[r2SCAN meta-GGA] ZnInAsTe (Pmn21): net magnetization = 0.00 Bohr magnetons per atom
[r2SCAN+rVV10] NaPH2 (sodium phosphanide) (C2/c): net magnetization = 0.00 Bohr magnetons per atom
[r2SCAN meta-GGA] monoclinic Cr3Se4: net magnetization = 1.43 Bohr magnetons per atom
[r2SCAN meta-GGA] ZrMo2N (P4/nmm): net magnetization = 0.00 Bohr magnetons per atom
[r2SCAN meta-GGA] GeSiS3 (P21/c): net magnetization = 0.00 Bohr magnetons per atom
[r2SCAN meta-GGA] SrSnTeO6 (P312): net magnetization = 0.00 Bohr magnetons per atom
[r2SCAN meta-GGA] CoTa2O6 (P42/mnm): net magnetization = 0.00 Bohr magnetons per atom
[HSE06 hybrid DFT] ScIn(BO3)2 (R-3): net magnetization = 0.00 Bohr magnetons per atom